Simulation summary

## Cu4PdS4 [I-42m]
r²SCAN results
interband ε2 (3 eV): 4.3
interband ε2 (5 eV): 4.9